Computed values

## W2B2C (space group P63/mmc)
DFT-r2SCAN results
magnetization M: 0.00 μB/atom

## Zn7Cu4PtRh4Ge2 (space group P4/mmm)
DFT-r2SCAN results
magnetization M: 0.00 μB/atom

## Pt2RhAs4P2 (space group Pbca)
DFT-r2SCAN results
magnetization M: 0.00 μB/atom

## SnCs4F3 (space group I-43m)
DFT-r2SCAN results
magnetization M: 0.00 μB/atom

## Al3Nb2Ti13Sb9 (space group P63/mcm)
DFT-r2SCAN results
magnetization M: 0.00 μB/atom

## OsHf7O16 (space group P1)
DFT-r2SCAN results
magnetization M: 0.00 μB/atom

## Hf3N4 (space group P63/m)
DFT-r2SCAN results
magnetization M: 0.00 μB/atom

## Nb8Ba5KRbO26 (space group P4/mmm)
DFT-r2SCAN results
magnetization M: 0.00 μB/atom

## TaErCa2O6 (space group P21/c)
DFT-r2SCAN results
remark: 4f moments left out
magnetization M: 0.00 μB/atom

## GaBiO3 (space group Ia-3)
DFT-r2SCAN results
magnetization M: 0.00 μB/atom

## AlInCu2Se3S (space group P1)
r2SCAN+rVV10 results
magnetization M: 0.00 μB/atom

## Nd4CaSb4Te (space group I4/mmm)
DFT-r2SCAN results
remark: 4f moments left out
magnetization M: 0.00 μB/atom

## Pd6Ba9O2 (space group R-3)
DFT-PBEsol results
magnetization M: 0.00 μB/atom

## Al5Si18C20PN4 (space group Pm)
HSEsol results
magnetization M: 0.00 μB/atom

## cubic Cs3Sb
HSE06+D3 results
magnetization M: 0.00 μB/atom

## Mo10Nb4P7S14 (space group P-6)
r2SCAN+rVV10 results
magnetization M: 0.00 μB/atom

## KBaPd6 (space group P-6m2)
DFT-r2SCAN results
remark: the magnetic order is undecided
magnetization M: 0.02 μB/atom

## Sc3SiB6 (space group Imma)
DFT-r2SCAN results
magnetization M: 0.00 μB/atom

## V2MgF12 (space group P31c)
r2SCAN+U+rVV10 results
magnetization M: 0.00 μB/atom

## HfPd2Se2 (space group P-3m1)
DFT-r2SCAN results
magnetization M: 0.00 μB/atom

## Al2Bi2Sr3O3 (space group P3)
r2SCANh results
magnetization M: 0.00 μB/atom

## GaIn3O6 (space group R-3)
HSEsol results
magnetization M: 0.00 μB/atom

## BiNb6O10(AsO4)5 (space group P-4)
r2SCAN+rVV10 results
magnetization M: 0.00 μB/atom

## TcSb2 (space group Pnnm)
DFT-PBEsol results
magnetization M: 0.23 μB/atom